DFT results

Pb6S5Se in C2/m / TPSS / calculated energy band gap: 0.43 eV
Ta2MoReS8 in Cm, under biaxial strain of +2.4% in the (100) plane, other dimensions fixed / GGA-PBEsol / calculated energy band gap: 0.00 eV
Hf2TiSiO8 in I-4m2 / mBJ / calculated energy band gap: 4.73 eV
KAs2 in Fd-3m / WC / calculated energy band gap: 0.00 eV
Bi3SbSe6, sheet, +2% uniaxial strain in its plane, at right angles to a shortest lattice vector, other dimensions held / PBE0@PBE / calculated energy band gap: 1.67 eV
Hf3ZrTi2N6 in Pm, (001) in-plane biaxial strain of +0.75% / GGA-PBE / calculated energy band gap: 0.00 eV
TeF4 in P2_12_12_1 / PBE+D3(BJ) / calculated energy band gap: 3.88 eV
Ta3Si5C8 in P-4 / r²SCAN / calculated energy band gap: 0.00 eV